{"compound": "S_Ge on the film side of the a-Ti0.50(Si,Ge)0.50/Si0.5Ge0.5 contact (wide sample 3, site 3, neighbors: 4 Ti + 3 Si)", "method": "r2SCAN (VASP, unrelaxed)", "ΔE_seg (bulk reference) [eV]": -1.51, "electron Schottky barrier shift Δφ_Bn [eV]": -0.021}
{"compound": "P for Si in plane 2 (site 1, with 2 Ge and 2 Si as neighbours) at a contact of amorphous Ti0.62(Si,Ge)0.38 on Si0.5Ge0.5, sample 1", "method": "HSE06+SOC", "ΔE_seg (bulk reference) [eV]": -0.7, "electron Schottky barrier shift Δφ_Bn [eV]": -0.281}
{"compound": "substitutional Sn on Si site 1 (2 Ti and 5 Si neighbors) in layer 1 of the a-Ti0.62Si0.38/Si interface (sample 2)", "method": "r2SCAN (VASP, unrelaxed, k points: 2, spin orbit: False)", "ΔE_seg (bulk reference) [eV]": 0.36, "electron Schottky barrier shift Δφ_Bn [eV]": -0.026}
{"compound": "substitutional B on Si site 4 (3 Ti and 3 Si neighbors) in layer 2 of the a-Ti0.50Si0.50/Si interface (sample 14)", "method": "HSE06 (our DFT code, unrelaxed)", "ΔE_seg (bulk reference) [eV]": -0.88, "electron Schottky barrier shift Δφ_Bn [eV]": 0.126}